Au6AgSn8 (space group R-3), (11-20) surface, 8.1 Å film
functional: N12
work function Φ: 3.9 eV